Crystal, Symmetry, System, Method, Remark, Result
amorphous SiO2 containing one OH for every six silicon atoms (simulated as Si36O75H6), -, "reaction Si-O + NH3 → Si-NH2 + H-O of one molecule with one Si-O bond, scissile bond of 1.62 Å chosen to give a low-energy product, attacked Si center 4-fold coordinated by O, departing O 2-fold by Si with a bond angle of 152°", r2SCAN+rVV10, the glass is a bond-switching model, computed band gap at Γ of the host cell before the molecule is added 6.28 eV; computed Eg(Γ) of the cell in the reactant complex 5.59 eV; computed Γ-point band gap of the cell at the transition state 5.12 eV; computed zone-centre energy gap of the cell at the product geometry 5.88 eV
neutral H atom interacting with a neutral Ir atom in vacuum, -, "lowest electronic state found, relative to the separated-atom limit", scalar-relativistic MP2, "not checked against measurements; lacks spin-orbit coupling, which matters here", interatomic potential at 1 Å 4.467 eV; interatomic potential at 1.1 Å 0.783 eV; interatomic potential at 1.2 Å -1.347 eV; interatomic potential at 1.3 Å -2.506 eV
diamond cubic Si, Fd-3m, "Co on Si's site, charge +1, no free-carrier scattering, 1e20 defects/cm³", PBEsol (partly with r2SCAN force constants) + T-matrix and Boltzmann transport, "the same calculation in r2SCAN missed its lab check on dopants that give free carriers; from a small supercell, whose images affect the defect strongly; sensitive to a small gap between the defect's levels", phonon heat conductivity at a temperature of 200 K 112 W/(m·K); phonon heat conductivity at a temperature of 400 K 56.5 W/(m·K); phonon heat conductivity at a temperature of 600 K 38.6 W/(m·K)
CH3CH2C* → CH3CHC* + H* on the Si-terminated TaSi2(10-12) surface, -, -, harmonic transition-state theory on r2SCAN+rVV10//rev-vdW-DF2, the same calculation in rev-vdW-DF2 missed its lab check on barriers, "log10 of the forward rate constant in s⁻¹ at 200 °C 5.8; log10 of the forward rate constant in s⁻¹ at 300 °C 7.0; log10 of the forward rate constant in s⁻¹ at 400 °C 7.9; log10 of the reverse rate constant in s⁻¹ at 300 °C, per site at unit coverages 6.5"
"hydroxylated wurtzite ZnO(0001), with 5.6 bridging OH per nm²", -, "MoO2Cl2 adsorbed, 1.08 nm² cell", transition-state theory on optB88-vdW//r2SCAN+rVV10, not checked against measurements; includes a rearrangement of the surface; the polar slab has an unscreened field, activation energy of non-dissociative desorption at 250 °C (Arrhenius) 3.21 eV; log10 of the molecular desorption rate constant in s⁻¹ at 150 °C -20.0; log10 of the molecular desorption rate constant in s⁻¹ at 250 °C -12.7; log10 of the molecular desorption rate constant in s⁻¹ at 350 °C -7.7; log10 of the molecular desorption rate constant in s⁻¹ at 450 °C -4.2
amorphous Zr2Al2O7, -, "reaction Zr-O + HF → Zr-F + H-O of one molecule with one Zr-O bond, at one 2.12 Å bond picked for a low transition state, with the attacked Zr bonded to 6 O, and the leaving O to 2 Al and 1 Zr at angles of 108° and 130° to the bond", PBE0-D3(BJ) on r2SCAN+rVV10 geometries, a learned potential made the glass, computed band gap at Γ of the host cell before the molecule is added 6.20 eV
clean RuAl(110), -, "O atom (bonded to C, and to Al and Ru of the surface) of intact adsorbed EtCOOH, adsorbed at a surface density of 1.00 × 10¹⁴ per cm²", r2SCAN ΔSCF on r2SCAN+rVV10 geometries, not checked against measurements, "core-level O 1s binding-energy shift (relative to O bonded to C in gaseous EtCOOH, after adding the adsorbate-free surface's work function) -1.95 eV; initial-state part of the O 1s shift (relative to O bonded to C in gaseous EtCOOH, after adding the adsorbate-free surface's work function) 1.97 eV; final-state (screening) part of the O 1s shift (relative to O bonded to C in gaseous EtCOOH, after adding the adsorbate-free surface's work function) -3.92 eV"
aqueous acid attack by H3O⁺ on cluster-modeled GaP (Ga(OH)2(H2O)-PH2) with hydrolytic Ga-P bond rupture, -, "2 extra explicit H2O, [etchant] = 1 M, hydrolysis pathway", r2SCAN-D4/SMD//B3LYP-D4, "this method missed its lab check; in ωB97M-V/SMD it lies below a neighboring minimum, so is no barrier from that side; the vibrations don't confirm a saddle; includes the metal's uptake of water; the metal may hold too few waters", "Gibbs energy at 25 °C of the second transition state, where the gallium–phosphorus bond breaks, referenced to infinitely separated reactants -10.7 kJ/mol"
bare Mo(110) surface, -, "MoCl5 adsorbed on a full inhibitor layer of pyridine (bound by pyridine → C5H4N* + ½ H2; 4.6 per nm²), less one molecule per cell,, 1.54 nm² supercell", transition-state theory on r2SCAN+rVV10, "not checked against measurements; the adsorbed precursor is ionized, so this holds only at about one per cell; with estimated vibrations", activation energy of non-dissociative desorption at 400 °C (Arrhenius) 2.44 eV; log10 of the frequency factor for molecular desorption in s⁻¹ at 400 °C 16.8; log10 of the molecular desorption rate constant in s⁻¹ at 250 °C -6.6; log10 of the molecular desorption rate constant in s⁻¹ at 400 °C -1.4; log10 of the molecular desorption rate constant in s⁻¹ at 550 °C 1.9
"PH3 on CsCl-structured RuSi(110), mixed Ru/Si termination", -, -, optB88-vdW//rev-vdW-DF2, "the same calculation in rev-vdW-DF2 missed its lab check; some starts fell apart, so it may be short-lived", adsorption energy E_ads (negative = bound) -1.41 eV
gas-phase dissociative ionization e⁻ + styrene → Ph⁺ + C2H3 + 2 e⁻, -, -, ωB97M-V//ωB97X-D3(BJ), -, thermodynamic threshold energy at 0 K 13.02 eV
non-crystalline silicon oxycarbide containing 9 atom % C but no H (simulation cell Si42C10O64), -, "one Kr atom, in the ring of 12 Si, 1 C and 11 O forming one cell's limiting constriction, whose centre lies 2.78 Å from the nearest atom of the undistorted network, shortest contact 2.90 Å for Kr···O", transition-state theory on r2SCAN+rVV10, not checked against measurements; the glass is a bond-switching model; uncertain by an order of magnitude or more; a real film may be far more permeable, log10 of that cell's dilute-gas permeability in mol/(m s Pa) at 200 °C -15.0; log10 of that cell's dilute-gas permeability in mol/(m s Pa) at 400 °C -14.6; log10 of that cell's dilute-gas permeability in mol/(m s Pa) at 900 °C -14.3